crystal & space group & system & theory & remark & result \\
\hline
TaNbNi(110) surface & Fmmm & 8.4 Å film & DFT-HSE06 & doubtful: it includes the strain energy of another functional's geometry & surface energy 2.73 J/m2 \\
BaIr$_{2}$BP & I4mm & neutral B on the P site (B$_\text{P}$), 25-atom cell, from the pure elements & DFT-r2SCAN & - & defect formation energy 1.01 eV \\
NiAu$_{3}$As$_{8}$ & R$\bar{3}$ & - & DFT-r2SCAN & - & density of states within about 0.4 eV of the Fermi level 0.400 states/eV per atom \\
Mn$_{4}$Ir$_{2}$Co$_{4}$NiPdGa$_{4}$ & I$\bar{4}$2m & - & MS1 & - & density of states within about 0.4 eV of the Fermi level 0.447 states/eV per atom; spin polarisation near the Fermi level 39.85 %; largest spin moment on one atom 3.367 μB \\